Simulation summary

ωB97M-V/SMD//B3LYP-D4 gives the second transition state in the aqueous cleavage of the Si-O bond of SiF3-OH by H2PO4⁻ (3 further explicit waters, etchant at 1 mol/L, associative path; at this point: H transfer) a WBI of the Si–O bond to the leaving group of 0.54, an intrinsic atomic orbital partial charge on the central silicon atom of 2.03 e and an IAO partial charge of the leaving oxygen atom of -0.83 e.
ωB97M-V/SMD//B3LYP-D4 predicts that the first transition state in the aqueous cleavage of the Si-O bond of Si(OSiH3)(OH)2-OH (a cluster model of SiO2) by HF with H3PO4 (3 further explicit waters, etchant at 1 mol/L, its parts already together, associative path; at this point: Si-F forms and H transfer) has a WBI of the Si–O bond to the leaving group of 0.71, an intrinsic atomic orbital partial charge on the central silicon atom of 1.91 e, an IAO partial charge of the leaving oxygen atom of -0.88 e and a Wiberg index for the partially formed Si-F bond of 0.22.
ωB97M-V/SMD//B3LYP-D4 gives the intermediate in the aqueous cleavage of the Si-O bond of Si(CH3)(OH)2-OSiH3 (a cluster model of a low-k organosilicate) by acid hydrolysis with H3O⁺ (1 further explicit water, etchant at 1 mol/L, associative path; at this point: adduct) a WBI of the Si–O bond to the leaving group of 0.42, an intrinsic atomic orbital partial charge on the central silicon atom of 1.80 e and an IAO partial charge of the leaving oxygen atom of -0.84 e.
ωB97M-V/SMD//B3LYP-D4 gives the second transition state in the aqueous cleavage of the Si-O bond of Si(OSiH3)F2-OSiH3 (a cluster model of SiO2) by H3PO4 (6 further explicit waters, etchant at 1 mol/L, associative path; at this point: 3 H transfers) a WBI of the Si–O bond to the leaving group of 0.48, an intrinsic atomic orbital partial charge on the central silicon atom of 1.96 e and an IAO partial charge of the leaving oxygen atom of -0.94 e.
ωB97M-V/SMD//B3LYP-D4 predicts that the first Si-O hydrolysis transition state (SiO2 cluster model Si(OH)F2-OSiH3, aqueous) (1 further explicit water, in pure water, associative path; at this point: Si-O forms) has a WBI of the Si–O bond to the leaving group of 0.73, an intrinsic atomic orbital partial charge on the central silicon atom of 2.02 e, an IAO partial charge of the leaving oxygen atom of -1.02 e and a Wiberg index for the partially formed Si-O bond of 0.22.
ωB97M-V/SMD//B3LYP-D4 gives the second transition state in the aqueous cleavage of the Si-O bond of Si(OSiH3)(OH)F-OSiH3 (a cluster model of SiO2) by two HF (3 further explicit waters, etchant at 1 mol/L, its parts already together, associative path; at this point: 3 H transfers) a WBI of the Si–O bond to the leaving group of 0.45, an intrinsic atomic orbital partial charge on the central silicon atom of 1.98 e and an IAO partial charge of the leaving oxygen atom of -0.90 e.
ωB97M-V/SMD//B3LYP-D4 gives the third intermediate in the aqueous cleavage of the Si-O bond of Si(OH)3-OH by HF with H3PO4 (3 further explicit waters, etchant at 1 mol/L, its parts already together, associative path; at this point: adduct) a WBI of the Si–O bond to the leaving group of 0.41, an intrinsic atomic orbital partial charge on the central silicon atom of 1.93 e, an IAO partial charge of the leaving oxygen atom of -0.73 e and a WBI(Si–F, new bond) of 0.52.
ωB97M-V/SMD//B3LYP-D4 gives the first transition state in the aqueous cleavage of the Si-O bond of Si(OH)2-O in the ring Si(OH)2O(SiH2O) (a cluster model of strained SiO2) by OH⁻ with N(CH3)4⁺ (3 further explicit waters, etchant at 1 mol/L, its parts already together, associative path; at this point: Si-O forms and 2 H transfers) a WBI of the Si–O bond to the leaving group of 0.51, an intrinsic atomic orbital partial charge on the central silicon atom of 1.83 e, an IAO partial charge of the leaving oxygen atom of -1.07 e and a Wiberg index for the partially formed Si-O bond of 0.40.
ωB97M-V/SMD//B3LYP-D4 predicts that the first intermediate in the aqueous cleavage of the Si-O bond of Si(OH)F2-OH by HF with H3PO4 (3 further explicit waters, etchant at 1 mol/L, its parts already together, associative path; at this point: adduct) has a WBI of the Si–O bond to the leaving group of 0.67, an intrinsic atomic orbital partial charge on the central silicon atom of 2.02 e and an IAO partial charge of the leaving oxygen atom of -0.86 e.
ωB97M-V/SMD//B3LYP-D4 gives the second transition state in the aqueous cleavage of the Si-O bond of Si(CH3)(OH)2-OSi(OH)3 (a cluster model of a low-k organosilicate) by HF2⁻ with NH4⁺ (3 further explicit waters, etchant at 1 mol/L, its parts already together, associative path; at this point: H transfer) a WBI of the Si–O bond to the leaving group of 0.55, an intrinsic atomic orbital partial charge on the central silicon atom of 1.83 e and an IAO partial charge of the leaving oxygen atom of -1.05 e.
ωB97M-V/SMD//B3LYP-D4 gives the first transition state in the aqueous cleavage of the Si-O bond of Si(OH)2F-OSiH3 (a cluster model of SiO2) by HF (6 further explicit waters, etchant at 1 mol/L, associative path; at this point: Si-F forms) a WBI of the Si–O bond to the leaving group of 0.71, an intrinsic atomic orbital partial charge on the central silicon atom of 1.96 e, an IAO partial charge of the leaving oxygen atom of -1.02 e and a Wiberg index for the partially formed Si-F bond of 0.20.